Computed values

Formula & System & Method & Remark & ¹⁷O C_Q [MHz] \\
\hline
amorphous InGaZnO4 with a low mass density of 5.24 g cm⁻³ & O atom (bonded to 3 In and 1 Ga; 3.14 Å from the defect) at an O vacancy holding one H (charge -1; as H on metal; the missing O was bonded to 1 In, 1 Ga and 1 Zn; nearest metals Zn at 1.5 Å, Ga at 1.9 Å, In at 2.2 Å, Zn at 2.7 Å and In at 3.1 Å) & LAK on r2SCAN geometries & such values missed their lab check; a learned potential made the glass; metals trap two of the electrons, and in HSE06 such forms are almost never as stable as charge +1 & -2.10 \\